First-principles data

formula; space group; functional; density of states at the Fermi level [per eV per atom]
Sr₃LaAu₄; Im3̄m; DFT-r2SCAN; 0.71